Calculated properties

| Crystal | Space group | Method | Mean bond length between the K site and its 4 nearest neighbours [Å] |
|---|---|---|---|
| monoclinic KTi2PbO6 | C2/c, No. 15 | r²SCAN | 2.800 |